AgORb (P4/nmm, No. 129) by DFT (PBEsol) => lowest optical phonon at the zone centre (negative if imaginary) -67.55 cm⁻¹
CuLi₂Sn (F4̄3m, No. 216), in the Li₂AuSn lattice by DFT (PBEsol) => mean distance to the nearest neighbour 2.787 Å, mean distance from the Cu site to its 8 nearest neighbours 2.787 Å